Computed values

According to DD-r²SCANH, LiSiB6 (space group Cmce) has a computed VBM–CBM gap of 2.5 eV.
At the DD-r²SCANH with spin-orbit coupling level, Cs4Li4CrMo3O16 (space group P-43m) shows a computed VBM–CBM gap of 7.0 eV.
At the DFT-HSE06 level, Nd3AsSe3 (space group R3c) (remark: 4f levels left out) shows a computed VBM–CBM gap of 1.3 eV.
According to DFT-HSE06, rhodium orthovanadate (space group P-42_1m) has a computed VBM–CBM gap of 1.4 eV.
According to DFT-HSE06, barium metasilicate (space group P6_3/mmc) has a computed VBM–CBM gap of 6.7 eV.
At the DFT-HSE06 level, cobalt aluminum oxide (CoAl3O6) (space group R-3) shows a computed VBM–CBM gap of 4.8 eV.
According to DFT-HSE06, TiMn2Sr6Ge3O18 (space group P-3m1) has a computed VBM–CBM gap of 2.7 eV.
At the DFT-r2SCAN level, dicalcium diarsenate (space group C2) shows a computed VBM–CBM gap of 4.5 eV.
At the DFT-HSE06 level, Ca2Al2SiO7 (space group P212121) shows a computed VBM–CBM gap of 6.1 eV. As measured, Ca2Al2SiO7 (tetragonal, P-421m) has an optical gap of 5.74 eV (powder, host absorption edge, undoped, diffuse reflectance).
At the DFT-r2SCAN level, lanthanum zirconium vanadium nitride (La2ZrV2N6) (space group Ccce) shows a computed VBM–CBM gap of 0.0 eV.
At the DFT-HSE06 level, Hf6O14C (space group P-1) shows a computed VBM–CBM gap of 5.9 eV.
At the DFT-HSE06 level, lithium lead cadmium selenide (Li2PbCd21Se24) (space group R3) shows a computed VBM–CBM gap of 0.8 eV.
According to r²SCAN+rVV10, PbSnTa2S4 (space group Cm) (no spin) has a computed VBM–CBM gap of 0.0 eV.
At the DFT-HSE06 level, lithium hafnium oxide (Li8HfO6) (space group P6_3cm) shows a computed VBM–CBM gap of 5.7 eV.
At the DFT-r2SCAN level, intermetallic Cu2NiAl (space group F-43m) shows a computed VBM–CBM gap of 0.0 eV.
At the DFT-HSE06 level, cadmium niobate (space group Ima2) shows a computed VBM–CBM gap of 3.6 eV.